Simulation summary

1. SrPTe3 in P21/c: r²SCAN+rVV10 dNN(P–P) 2.26 Å, minimum phosphorus–tellurium bond distance d_min 2.43 Å, minimum strontium–tellurium bond distance d_min 3.35 Å
2. Ni4In in I4/m: r2SCAN dNN(Ni–Ni) 2.39 Å, minimum nickel–indium bond distance d_min 2.61 Å
3. Ca3Mo2Si4O14 in C2/c: r²SCAN+U minimum silicon–oxygen bond distance d_min 1.59 Å, minimum molybdenum–oxygen bond distance d_min 2.04 Å, minimum calcium–oxygen bond distance d_min 2.18 Å
4. Ba4AgO in Cmcm: r2SCAN minimum barium–oxygen bond distance d_min 2.50 Å, minimum barium–silver bond distance d_min 3.41 Å
5. Ag6Al in R-3: r2SCAN dNN(Ag–Ag) 2.82 Å, minimum silver–aluminum bond distance d_min 2.86 Å
6. RbTlI2 in R-3m: r²SCAN+rVV10 minimum thallium–iodine bond distance d_min 3.51 Å, minimum rubidium–iodine bond distance d_min 3.62 Å
7. ZnAlON in Pmc21: r2SCAN minimum aluminum–nitrogen bond distance d_min 1.84 Å, minimum aluminum–oxygen bond distance d_min 1.87 Å, minimum zinc–nitrogen bond distance d_min 1.94 Å
8. Ag2CdCl4 in I-42m: r²SCAN+rVV10 minimum cadmium–chlorine bond distance d_min 2.48 Å, minimum silver–chlorine bond distance d_min 2.58 Å
9. Rb3Ce2InSe6 in C2/m: r²SCAN+rVV10 minimum indium–selenium bond distance d_min 2.84 Å, minimum cerium–selenium bond distance d_min 2.99 Å, minimum rubidium–selenium bond distance d_min 3.39 Å
10. Cs2Pd2NpTe4 in C2/m: r²SCAN+rVV10 minimum palladium–tellurium bond distance d_min 2.65 Å, minimum neptunium–tellurium bond distance d_min 3.07 Å, minimum cesium–tellurium bond distance d_min 3.74 Å
11. CuCo(SO4)2 in P21/c: r²SCAN+U minimum sulfur–oxygen bond distance d_min 1.46 Å, minimum copper–oxygen bond distance d_min 1.91 Å, minimum cobalt–oxygen bond distance d_min 2.02 Å
12. HfPtSi in F-43m: r2SCAN minimum hafnium–platinum bond distance d_min 2.63 Å, minimum platinum–silicon bond distance d_min 2.63 Å